Simulation summary

Formula; Space group; System; Theory; Remark; Result
CdSe; P63mc; wurtzite structure, in tension along [10-10], other stresses relaxed; DFT-r2SCAN; -; "ΔV/V0 at 15% tensile strain 3.5 %; ΔV/V0 at 17.5% tensile strain 4.2 %; ΔV/V0 at 19.3% tensile strain 5.1 %; ΔV/V0 at 20% tensile strain 5.5 %; ΔV/V0 at 20.6% tensile strain 5.8 %; ΔV/V0 at 21.2% tensile strain 6.8 %"
CH3OH* → CH3O* + H* reaction on toluene-precovered (1.1 toluene/nm²) Mo(110); -; 1.75 nm² surface supercell; optB88-vdW//rev-vdW-DF2; "the same calculation in rev-vdW-DF2 missed its lab check on clean surfaces' barriers; the clean surface's cell may differ in width"; difference in gas-referenced transition-state energy between the covered and clean surfaces (covered − clean) 0.08 eV
ferroelectric o-phase (Pca21) HfO2 (111) layer between two grounded Ru (0001) contacts; -; 6 cation planes thick, hcp Ru strained to fit the film, abrupt single-domain model, polarization counted from cubic fluorite, with 1/2 H added for each outermost cation at its top interface, polarized toward the top interface; r2SCAN+rVV10; not checked against measurements; n-type Schottky barrier shift at the top interface with respect to the stoichiometric case -0.10 eV
bare Ir(111); -; loss peak (mostly the O-C stretch of CH3 bonded to O) in the infrared difference spectrum (after less before, reacting groups only, field normal to the surface, 20 cm-1 line width) of the step OMe* + H* → MeOH (earlier: MeOH dissociates at a bond to H), 1.0 nm² cell; r2SCAN+rVV10; "not checked against measurements; the product may have lower forms"; per-cell reduction in infrared intensity IIR, from peak height as a single-line equivalent 6.7 km/mol
AlN(10-10) with one OH on each top Al and one H on each top N, after adsorption of 8.6 HCl per nm²; -; surface unit cell of 0.93 nm²; r2SCAN+rVV10; "a rebuilt layer, which a real surface needn't reach; from a provisional projection; the starting surface has a lower form"; "mean ICOHP per H-N bond, added H with 1 N neighbors -8.38 eV; mean ICOBI per H–N bond, added H with 1 N neighbours 0.78"
a-In-Zn-O (cation ratio In:Zn = 1:1); -; "O atom (bonded to 2 In and 2 Zn; 2.75 Å from the defect) at an O vacancy (charge +2; the missing O was bonded to 2 In and 2 Zn; nearest metals In at 2.2 Å, Zn at 2.3 Å, Zn at 2.5 Å, In at 2.7 Å and Zn at 2.9 Å)"; LAK on r2SCAN geometries; "such values missed their lab check; a learned potential made the glass; includes a lasting rearrangement of the glass"; ¹⁷O NMR quadrupolar coupling parameter C_Q 3.20 MHz
amorphous HfO2 with 6.7 OH per nm²; -; "surface O atom (bonded to 2 H and Hf; donating an H bond to Cl, donating an H bond to O; 1.2 Å below the adsorbate-free surface's top heavy atom) beside reacted SiMe2Cl2 (split into C2H6ClSi (on O) and Cl (on Hf)), coverage 0.84 per nm²"; r2SCAN+rVV10; "one small patch, and a learned potential made the glass; other products may be lower"; "minimum O–H bond length 0.97 Å; length of the longest oxygen–hydrogen bond 1.04 Å; oxygen–hafnium bond length 2.18 Å; donated H-bond length (H···Cl) 2.49 Å; donated H-bond length (H···O) 1.46 Å"
amorphous In-Ga-Zn-O (In:Ga:Zn = 1:3:6); -; "O atom (neighbours Ga at 1.85 Å (which has 4 O), Zn at 1.97 Å (3 O), Zn at 2.04 Å (5 O), Zn at 2.21 Å (4 O); 2.92 Å from the defect) at an O vacancy (charge 0; the missing O was bonded to 1 Ga and 3 Zn; nearest metals Ga at 1.6 Å, Zn at 1.6 Å, Zn at 2.1 Å, Zn at 2.4 Å and Ga at 3.4 Å)"; HSE06 on r2SCAN geometries; "such values missed their lab check; a learned potential made the glass"; "¹⁷O NMR quadrupolar coupling parameter C_Q -3.37 MHz; electric field gradient asymmetry parameter 0.71"
bare (111)-oriented palladium surface; -; "W atom (in F5W; bonded to 5 F, and to 3 Pd of the surface) of the adsorbed product of the step WF6 → WF5* + F*, θ = 0.95 nm⁻²"; r2SCAN+rVV10; the product may have lower forms; "minimum W–F bond length 1.87 Å; length of the longest tungsten–fluorine bond 1.89 Å; shortest adsorbate–surface W–Pd distance 2.68 Å; length of the longest bond from tungsten to surface palladium 2.69 Å; height z (z = 0 at the top heavy atom of the adsorbate-free surface) 2.2 Å"
MoN; Pnma; interstitial In; RPBE on r2SCAN geometries; "not checked against measurements; the perfect host can distort, which makes this less sure; it pushes an atom of Mo off its site"; solution energy of In relative to bulk In 10.43 eV
GaAlSb2; P-4m2, no. 115; point defect K(i), alloy with an ordered atomic arrangement; r2SCAN+rVV10 with HSE06 band edges; a lower state may be missing; "most positive stable charge 1 e; lower end of the stable charge-state range 0.00 e"
second intermediate in the aqueous cleavage of the Si-N bond of Si(NH2)(OH)2-NH2 (a cluster model of silicon nitride) by HF with HCl; -; "3 further explicit waters, etchant at 1 mol/L, its parts already together, associative path; at this point: adduct"; ωB97M-V/SMD//B3LYP-D4; -; "Si-N WBO (bond to leaving group) 0.45; partial charge on the central Si from IAO population analysis 1.86 e; IAO charge on the leaving N -0.78 e; Wiberg bond order (WBO) of the new silicon–fluorine bond 0.52"
Al2O3/GaN(0001) with N_O near the interface; -; N-face (000-1) GaN/a-Al2O3 interface 2, site 1.8 Å into the Al2O3, bonded to 3 Al; HISS; "one site in one model; includes a wider rearrangement of the stack; the same calculation in HSE06 missed its lab check"; "effective correlation energy U_eff at charge state +2 1.14 eV; effective correlation energy U_eff at charge state +1 -0.15 eV"
Si0.5Ge0.5(100), with OH on each dimer's Si and H on its Ge, on alternate sides of the row; -; "band of the symmetric Si-C stretch of CH3 bonded to Si (mixed with the symmetric Si-O stretch of O bonded to two Si; the lower in wavenumber of 2 such; one mode per cell) at the reacting site after the step O-H* + SiMe3(NMe2) → O-SiMe3* + HNMe2, 1.2 nm² cell"; DFT-PBEsol; "one random arrangement of the alloy; the product may have lower forms"; ⟨d⟩ of the stretching bonds 1.870 Å
amorphous Ga-Zn oxide (Ga:Zn = 2:1); -; "O atom (bonded to 2 Ga and 1 Zn; 2.40 Å from the defect) at interstitial H (charge -1; as H on metal; nearest metals Ga at 1.6 Å, Ga at 2.5 Å, Zn at 2.6 Å, Ga at 2.9 Å and Ga at 3.1 Å)"; HSE06 on r2SCAN geometries; "such values missed their lab check; a learned potential made the glass; usually not the lowest form at this charge"; ¹⁷O NMR quadrupolar coupling parameter C_Q 5.94 MHz
gas-phase ligand exchange PtH2(MeCp)(CH3) + AlH3 → PtH3(MeCp) + AlH2(CH3); -; -; PW6B95-D3(BJ)//ωB97X-D3(BJ); "not checked against measurements; a run didn't converge; part of the path wasn't followed, so the barrier may be higher"; ΔHTS (298 K, singlet, step 2 of 2, vs. separated reactants) -29.0 kJ/mol
intermediate IM2 in the attack of HF on Ge(OH)3-OGe(OH)3 (a molecular model of GeO2) leading to Ge–O cleavage in water; -; "1 further explicit water, etchant at 1 mol/L, associative path; at this point: adduct"; ωB97M-V/SMD//B3LYP-D4; -; "Ge-O WBO (bond to leaving group) 0.71; partial charge on the central Ge from IAO population analysis 1.78 e; IAO charge on the leaving O -0.94 e; Wiberg bond order (WBO) of the new germanium–fluorine bond 0.53"
amorphous In-Ga-Zn oxide (In:Ga:Zn = 2:1:2); -; "In atom (with a share of the trapped electrons; neighbours O at 2.08, 2.12 and 2.13 Å; nearest metal Ga at 2.65 Å; 2.03 Å from the defect) at an O vacancy holding one H (charge -1; as H on metal; the missing O was bonded to 1 In, 1 Ga and 1 Zn; nearest metals Ga at 1.5 Å, Zn at 1.9 Å, In at 2.0 Å, Zn at 3.4 Å and Zn at 3.7 Å)"; r2SCAN ΔSCF; "not checked against measurements; a learned potential made the glass; it may ionize in a larger cell; metals trap two of the electrons, and in HSE06 such forms are almost never as stable as charge +1; without the cell's charged background, about 0.2 eV higher per unit of positive charge"; In 3d XPS binding energy shift vs. the mean over In atoms in the defect-free film -0.82 eV
V at the [1-100](11-21) STGB in hcp Ru (tilt axis [1-100], boundary plane (11-21)); -; one impurity atom per 0.84 nm²; DFT-r2SCAN; this method missed its lab check; segregation energy at the most stable site, relative to a substitutional site in bulk Ru (negative = favorable segregation) -0.33 eV
rutile TiO2; -; point defect Co(Ti), net spin moment: 1 μB for charge 0, 2 μB for charge -1, metastable defect configuration for charge -1; DFT-r2SCAN; "the same atoms are lower as another defect; a lower electronic state was found; depends on the cell's size; the host also self-traps holes; such barriers missed their lab check, and real ones can be far lower"; "classical hole capture barrier at charge -1 from the configuration coordinate diagram 0.01 eV; Marcus barrier for hole capture in charge state -1 0.01 eV"
a-In-Ga-O (cation ratio In:Ga = 2:1); -; "O atom (bonded to 3 In and 1 Ga; 3.01 Å from the defect) at an O vacancy (charge +2; the missing O was bonded to 1 In and 2 Ga; nearest metals Ga at 2.1 Å, In at 2.2 Å, Ga at 2.6 Å, Ga at 2.8 Å and In at 3.6 Å)"; HSE06 on r2SCAN geometries; "such values missed their lab check; a learned potential made the glass; includes a lasting rearrangement of the glass"; ¹⁷O NMR quadrupolar coupling parameter C_Q -3.29 MHz
gas-phase dissociative electron attachment e⁻ + Ti(NMe2)3(SMe) → Ti(NMe2)3⁻ + SMe; -; -; r2SCAN-D4//ωB97X-D3(BJ); "not checked against measurements; a ground state's spin is unsure"; minimum energy thermochemically required for the reaction at 0 K 3.45 eV
F-terminated diamond(100)-(2×1) with one F per dimer atom; -; etch step (*C)2(*CF)CF + F(g) → (*C)(*CF)CF2 + *C• (F• breaking the C-C back bond), surface unit cell of 1.01 nm²; r2SCAN+rVV10; -; TS Bader partial charge on the reacting F atom -0.43 e
fourth intermediate in the aqueous cleavage of the Ge-N bond of GeF3-NHGe(OH)3 (a cluster model of the oxidised surface of a nitride of Ge) by HCl; -; "3 further explicit waters, etchant at 1 mol/L, its parts already together, associative path; at this point: adduct"; B3LYP-D4/C-PCM; -; Ge-N bond distance (bond to the leaving group) 2.093 Å
ZrSiO4; I4_1/amd, no. 141; point defect N(O), charge +2, spin 1/2, about C1 symmetry, nucleus: N with 1 O at 1.40 Å, 1 Si at 1.83 Å and 1 Zr at 2.21 Å, part of the defect and with the most spin; DFT-HSE06; a lower, rearranged state exists; "isotropic hyperfine parameter A_iso of ¹⁴N 38.9 MHz; ¹⁴N anisotropic hyperfine constant b (A∥ = a + 2b) 42.3 MHz; ¹⁴N NQCC -6.53 MHz; asymmetry parameter η 0.62; net spin within the atom's Voronoi cell 0.802 electrons; PAW-sphere s spin population of the atom 0.024 electrons"
reaction Al(iPr-amd)(C2H5)* → Al(iPr-amd)* + C2H5* on Al/Cu-terminated θ-CuAl2(101); -; iPr-amd: N,N'-diisopropylacetamidinate; RPBE//rev-vdW-DF2; this method puts whole depositions too far uphill; ΔEr (each adsorbed species calculated separately) -0.23 eV
amorphous In-Ga-Zn-O (In:Ga:Zn = 1:4:1); -; "O atom (bonded to 1 In, 1 Ga and 1 Zn; 3.44 Å from the defect) at an O vacancy holding one H (charge +1; as H on metal; the missing O was bonded to 2 Ga; nearest metals Ga at 1.8 Å, Ga at 2.4 Å, Zn at 2.7 Å, Ga at 2.9 Å and Zn at 3.0 Å)"; HSE06 on r2SCAN geometries; "such values missed their lab check; a learned potential made the glass"; ¹⁷O NMR quadrupolar coupling parameter C_Q 6.09 MHz
oxygen interstitial close to the amorphous HfO2/amorphous SiO2 interface; -; depth of 6.0 Å in amorphous HfO2 from interface 1, 2 O neighbor(s) in charge state +2, 3 Hf neighbor(s) in charge state -2; DFT-HSE06; "one site in one model; a metastable level; includes a wider rearrangement of the stack; the defect moves or rebonds away from this site; not converged with the cell's size; its depth differs with its charge; this method missed its lab check; includes rebonding"; "optical (vertical) transition level ε_opt(-1→-2) with respect to the valence band maximum of amorphous HfO2 2.85 eV; reorganisation energy released in charge state -2 after vertical charge transition from -1 1.66 eV; optical (vertical) transition level ε_opt(-2→-1) with respect to the valence band maximum of amorphous HfO2 0.06 eV; reorganisation energy released in charge state -1 after vertical charge transition from -2 1.12 eV; 1D configuration coordinate offset ΔQ, charge states -1/-2 5.9 amu^½ Å"
Si(100)-(2×1), with one F on each dimer atom; -; "etch step (*Si)SnF3 → *SiF + SnF2(g) (SnF2 leaving; once the site has reacted with 2 F2; Sn in place of the reacting Si atom), 1.18 nm² cell"; r2SCAN+rVV10; -; zero-point energy change from initial to transition state -0.04 eV
short-circuited TiN(111)/Al0.67Sc0.33N(0001)/TiN(111) capacitor with a wurtzite film and Ti-terminated electrodes; -; 8 cation planes thick, ordered alloy with zigzag chains of the rarer cation, rock-salt TiN strained to fit the film, single domain, with Si in place of all the outermost cations at its top interface; LDA on r2SCAN+rVV10 geometries; "not checked against measurements; the electrode is strained by up to 5.6%; an interface reacted"; [E(P↑) − E(P↓)]/A -1.28 J/m^2
SiOₓ glass (x = 1.5, simulated as Si44O66); -; reaction Si-O + HCl → Si-Cl + H-O of one molecule with one Si-O bond, one bond chosen as representative, 1.63 Å long, coordination 4 O at the attacked Si and 2 Si at the leaving O, angle at that O 156°; PBE0-D3(BJ) on r2SCAN+rVV10 geometries; "not checked against measurements; the glass is a bond-switching model"; energy of the pre-reaction complex relative to the gas-phase molecule and the bare glass -0.12 eV
bulk BP (F-43m) in which Be substitutes for 6.25% of the B (N_Be = 2.7×10²¹ cm⁻³); -; periodically repeated neutral dopants, lattice constants fixed at the undoped r2SCAN values, no SOC; HSE06 on r2SCAN geometries; not checked against measurements; cell volume times rms matrix element of the dopant potential between valence states separated by 0.98 Å⁻¹ and lying 0.48 eV from the band edge 90 eV Å³